DFT results

formula, method, P-F bond length in the transition state (breaking bond) [Å], magnitude of the TS imaginary frequency with the slab atoms held fixed [cm⁻¹], q_Bader(ads) at the TS [e], ZPE correction to the forward barrier [eV]
bond scission in adsorbed PF3 yielding PF2* + F* on the Ni/Si termination of NiSi(010) (Miller indices for b < a < c), rev-vdW-DF2, 1.92, 168, -0.42, -0.04